PBEsol run on HgZn3Se2Te2 (space group Pmm2), +1.5% uniaxial strain along [100], other dimensions held (remark: without LO-TO splitting) finished: top zone-centre optical mode = 205 cm⁻¹
PBEsol run on Cs2LiLaF6 (space group Fm-3m) (remark: without LO-TO splitting) finished: top zone-centre optical mode = 440 cm⁻¹